First-principles data

Task: estimate the TASK result for extra O atom at an interstitial site near the amorphous Al$_{2}$O$_{3}$/amorphous InGa$_{3}$Zn$_{2}$O$_{8}$ interface (d = 0.2 Å from interface 1 (a-Al$_{2}$O$_{3}$ side), Ga_1O_1 neighbour shell at q = +1, Ga_2Zn_1 at q = -2) (remark: one site in one model; shallow levels aren't counted; its depth differs with its charge).
Answer: stable defect charge at E$_{F}$ − E$_{V}$ = 0, with E$_{V}$ that of a-InGa$_{3}$Zn$_{2}$O$_{8}$ 1 e and stable defect charge for the Fermi level at the bottom of the conduction band of amorphous InGa$_{3}$Zn$_{2}$O$_{8}$ -2 e